Calculated properties

crystal  symmetry  system  theory  remark  perpendicular strain ε⊥ along the (0001) normal [%]
NbS₂Se₂Sn  P3̄m1, No. 164  ε_biax = +1.2% in the (0001) plane  r2SCAN+D3(BJ)  -  -0.845
GaInSSe  P3m1, No. 156  ε_biax = +1.5% in the (0001) plane  r2SCAN+D3(BJ)  -  -0.980
SeZn  R3m, No. 160  ε_biax = +2% in the (0001) plane  HSE06  -  -1.168
B₂Ba₃O₁₂Ti₃  P6̄2m, No. 189  ε_biax = +0.8% in the (0001) plane  r2SCAN  -  -0.628
CaMg₂Sb₂  P3̄m1, No. 164  ε_biax = +2% in the (0001) plane  PBEsol  -  -1.331
Al₂BGaP₄  R3m, No. 160  ε_biax = +1.2% in the (0001) plane  r2SCAN  -  -0.515
SnSi3  P3m1  +0.75% biaxial strain in the (0001) plane  r2SCAN  -  -0.225
In₂S₃Sb₂Se₃  R3m, No. 160  ε_biax = -2% in the (0001) plane  r2SCAN+D3(BJ)  -  1.960
ordered ScTe₀.₅S₀.₅  P6₃/mmc, No. 194  ε_biax = -2.4% in the (0001) plane  r2SCAN  -  1.907
SnSi5  P3m1  -1.5% biaxial strain in the (0001) plane  r2SCAN  -  0.627
3R-S₂Ta  -  ε_biax = +2% in the (0001) plane  r2SCAN+D3(BJ)  -  -0.519
Cl₂CuK  R3̄m, No. 166  ε_biax = +2% in the (0001) plane  r2SCAN  -  -1.600
ordered Mg₀.₅Zn₀.₅Se  R3m, No. 160  ε_biax = -3.6% in the (0001) plane  r2SCAN  -  2.564
AlAsIn₂P₂  P3m1, No. 156  ε_biax = -1.5% in the (0001) plane  r2SCAN  -  0.838
palmierite-type O₈Sr₃V₂  -  ε_biax = -2.4% in the (0001) plane  r2SCAN  -  1.567
Al₃As₅BGa  R3m, No. 160  ε_biax = -2.25% in the (0001) plane  HSE06  -  1.042
CCoN₂  P6₃/mmc, No. 194  ε_biax = -1% in the (0001) plane  r2SCAN  -  0.494
O3-CoNaO₂  -  ε_biax = +2% in the (0001) plane  PBEsol  doubtful  -1.252
epsilon-InSe  -  ε_biax = +2.4% in the (0001) plane  r2SCAN+D3(BJ)  -  -1.867
As₂Ca₂Sr  P3̄m1, No. 164  ε_biax = +2.4% in the (0001) plane  r2SCAN  -  -2.852
As₂GeTe₄  R3̄m, No. 166  ε_biax = +1.2% in the (0001) plane  r2SCAN+rVV10  -  -1.397
Al₂Fe₇  P3̄m1, No. 164  ε_biax = +2.4% in the (0001) plane  r2SCAN  -  -0.677
AlB5N6  P3m1  +0.75% biaxial strain in the (0001) plane  r2SCAN  -  -0.126
Al₅Mn  P6̄2m, No. 189  ε_biax = +1.5% in the (0001) plane  r2SCAN  -  -0.756
HfS₄Sn  P3m1, No. 156  ε_biax = -0.75% in the (0001) plane  r2SCAN+D3(BJ)  -  0.444
Br₆Li₂RbSb  R3̄, No. 148  ε_biax = -1.6% in the (0001) plane  HSE06  -  1.058
CdMgSTe  R3m, No. 160  ε_biax = +1% in the (0001) plane  r2SCAN  -  -0.731
Sn2S3Te  P-3m1  -0.5% biaxial strain in the (0001) plane  r2SCAN+D3(BJ)  -  0.458
CGe₆Si  P3m1, No. 156  ε_biax = -0.75% in the (0001) plane  r2SCAN  -  0.241
MgTe  R-3m  +1% biaxial strain in the (0001) plane  r2SCAN+D3(BJ)  -  -0.526
AgAu₂In₆Ni₃  R3̄, No. 148  ε_biax = +3% in the (0001) plane  r2SCAN  -  -1.902
PbSSeSn  R3̄m, No. 166  ε_biax = -1% in the (0001) plane  r2SCAN  -  1.018